Computed values

- ferroelectric orthorhombic HfO2, Si_Hf–H_i, charge 0, spin 1/2, about C1 symmetry, nucleus: O with 1 Si at 1.64 Å and 2 Hf at 2.19 to 2.21 Å, 1.64 Å from the atom with the most spin: r2SCAN on HSE06 geometries (remark: this charge is never the stable one; the electron may be partly the host's own) atomic spin population (Voronoi partitioning) 0.072 electrons
- 4H-SiC (space group P6_3mc, hexagonal), Mg_Si–C_i, 4H polytype, charge -1, spin 1/2, on the quasi-cubic site of Si, about Cs symmetry, nucleus: C with 1 C at 1.27 Å, 2 Si at 1.79 to 1.95 Å and 1 Mg at 2.22 Å, part of the defect and with the most spin, mean of 2 alike: r2SCAN on HSE06 geometries atomic spin population (Voronoi partitioning) 0.275 electrons
- Si-I, B_Si–Se_Si, charge 0, spin 1/2, about Cs symmetry, nucleus: Si with 4 Si at 2.36 to 2.37 Å, 8.09 Å from the atom with the most spin: PBEsol on HSE06 geometries (remark: probably depends on the cell's size) atomic spin population (Voronoi partitioning) 0.005 electrons